First-principles data

orthorhombic In₃AsSb₂ (space group Imm2, No. 44), (010) face, film thickness 20.3 Å by r²SCAN -> γ_surf 0.4 J/m2
hexagonal LaNiSnH₂ (space group P6₃/mmc, No. 194), (11-20) face, film thickness 4.4 Å by MACE-MPA-0 (machine-learned potential) -> γ_surf 1.0 J/m2